## gaseous [Sc(SiMe3)3]2
PBE0-D3(BJ) results
shortest Sc-Si distance, centre to ligand: 2.741 Å
longest scandium-silicon distance from centre to ligand: 2.802 Å
IAO atomic charge at the Sc center: 0.76 e
q<sub>Bader</sub>(Sc), central atom: 1.57 e
spacing between the two central atoms: 2.761 Å